First-principles data

Co2Au2In3Al3 in Pm, ε_biax = +2.4% in the (001) plane
functional: PBE
remark: doubtful
longest Al bond length in the first coordination shell: 3.009 angstrom

TbAl4 in Imma, ε_biax = -1% in the (001) plane
functional: PBEsol
longest Al bond length in the first coordination shell: 3.113 angstrom
strain component in the direction normal to (001): 0.532 %